Simulation summary

Task: estimate the rev-vdW-DF2 result for the reaction Ru(acac)2(CO)2* → Ru(acac)2(CO)* + CO* on Ru(10-15) precovered with 4.1 CH3 per nm² (1.69 nm² cell, acac: acetylacetonate) (remark: this method missed its lab check on clean surfaces' barriers).
Answer: activation energy (E<sub>a</sub>) relative to the adsorbed reactant state 0.29 eV

Q: What does rev-vdW-DF2 give for the conversion of adsorbed Ir(acac)3 into adsorbed Ir(CH<sub>3</sub>C(O)CC(CH<sub>3</sub>)O)(acac)2 plus adsorbed H on Ir(111) covered beforehand with 3.7 CH<sub>3</sub> per nm² (1.61 nm² cell, acac: acetylacetonate) (remark: this method missed its lab check on clean surfaces' barriers)?
A: The activation energy (E<sub>a</sub>) relative to the adsorbed reactant state is 0.43 eV and the change in transition-state energy from the clean surface, with both energies relative to the gas is 0.66 eV.

Task: estimate the RPBE//rev-vdW-DF2 result for the reaction SiH3Cl* → SiH3* + Cl* on Si-terminated TaSi2(10-12) precovered with 6.5 I per nm² (1.53 nm² cell) (remark: the surface itself rearranges; an adsorbed state may be short-lived; the barrier may be far too high, as the path may not begin at the reactant's lowest pose; the search may have missed a lower arrangement of the layer; the reactant is unbound in this method, so this means little).
Answer: activation energy (E<sub>a</sub>) relative to the adsorbed reactant state 2.79 eV

Task: estimate the rev-vdW-DF2 result for the step CHCHCHC* → C<sub>2</sub>H<sub>2</sub>* + CHC* on the (131) surface of C54-TiSi<sub>2</sub> (a < b < c) with Si/Ti termination (remark: this method missed its lab check).
Answer: activation energy (E<sub>a</sub>) relative to the adsorbed reactant state 1.93 eV

Task: estimate the optB88-vdW//rev-vdW-DF2 result for the reaction Cu(cod)* → Cu* + cod* on Al/Cu-terminated θ-CuAl2(101) (cod: 1,5-cyclooctadiene) (remark: the same calculation in rev-vdW-DF2 missed its lab check; the saddle has no imaginary mode on a rigid slab; an earlier saddle may be higher).
Answer: activation energy (E<sub>a</sub>) relative to the adsorbed reactant state 0.05 eV

Q: What does rev-vdW-DF2 give for the dissociation of adsorbed AlF into adsorbed Al and F on the Al-terminated Ni<sub>2</sub>Al<sub>3</sub>(10-11) surface (remark: this method missed its lab check)?
A: The activation energy (E<sub>a</sub>) relative to the adsorbed reactant state is 0.62 eV and the transition-state energy referenced to the vapour-phase reactant is -1.41 eV.

Q: What does optB88-vdW//rev-vdW-DF2 give for the reaction Si2H6* → 2 SiH3* on Ru/Si-terminated CsCl-type RuSi(110) precovered with 7.2 Cl per nm² (0.97 nm² cell) (remark: the same calculation in rev-vdW-DF2 missed its lab check on clean surfaces' barriers; the surface itself rearranges; the layer rearranges into a higher form than its reference, and a lower one may exist)?
A: The activation energy (E<sub>a</sub>) relative to the adsorbed reactant state is 0.70 eV, the activation energy of the reverse reaction from the separately adsorbed products is 0.77 eV and the change in transition-state energy from the clean surface, with both energies relative to the gas is 0.70 eV.

Task: estimate the optB88-vdW//rev-vdW-DF2 result for the reaction NiO(iPr-dad)* → Ni(iPr-dad)* + O* on Ni(111) (iPr-dad: 1,4-diisopropyl-1,4-diazabutadiene) (remark: the same calculation in rev-vdW-DF2 missed its lab check; the saddle has no imaginary mode on a rigid slab).
Answer: activation energy (E<sub>a</sub>) relative to the adsorbed reactant state 0.45 eV

Q: What does RPBE//rev-vdW-DF2 give for the reaction ScCp3* → Sc(cyclo[CCHCHCHCH])Cp2* + H* on Al/Sc-terminated Al3Sc(111) precovered with 2.5 CH3CH(CH2)CH3 per nm² (2.03 nm² cell) (remark: the reactant is unbound in this method, so this means little)?
A: The activation energy (E<sub>a</sub>) relative to the adsorbed reactant state is 1.40 eV.

Task: estimate the rev-vdW-DF2 result for the reaction WO2Cl2* → WOCl2* + O* on Si-terminated tetragonal WSi2(112) precovered with 12.1 O per nm² (1.24 nm² cell) (remark: this method missed its lab check on clean surfaces' barriers; the surface itself rearranges; the layer rearranges into a higher form than its reference, and a lower one may exist; an adsorbed state may be short-lived; it may split as it lands; the barrier may be far too high, as the path may not begin at the reactant's lowest pose; may include a further rebuilding of the surface; only an estimate, as no saddle converged).
Answer: activation energy (E<sub>a</sub>) relative to the adsorbed reactant state 0.33 eV

Task: estimate the rev-vdW-DF2 result for SiH<sub>2</sub>I* → SiHI* + H* on Si-terminated HfSi(210) (b < c < a) (remark: this method missed its lab check; the barrier may be far too high, as the path may not begin at the reactant's lowest pose).
Answer: activation energy (E<sub>a</sub>) relative to the adsorbed reactant state 0.45 eV

Q: What does optB88-vdW//rev-vdW-DF2 give for the dissociation of adsorbed CH<sub>3</sub>CH(CH<sub>3</sub>)OH into adsorbed CH<sub>3</sub>CH(CH<sub>3</sub>)O and H on Cl-precovered Mo(110) (8.0 Cl atoms per nm²) (1.12 nm² cell) (remark: the same calculation in rev-vdW-DF2 missed its lab check on clean surfaces' barriers; the layer rearranges into a higher form than its reference, and a lower one may exist)?
A: The activation energy (E<sub>a</sub>) relative to the adsorbed reactant state is 0.80 eV.